Simulation summary

With r2SCAN meta-GGA, we obtain for an O_Si center in Si (charge 0) (remark: such values missed their lab check; one k-point can split like atoms by about 0.3 eV; the frozen core may make Si's shifts 10 to 20% too large) a Si 2p binding energy shift relative to defect-free bulk in the initial-state approximation (single atom 4.3 Å from the defect centre) of -0.08 eV.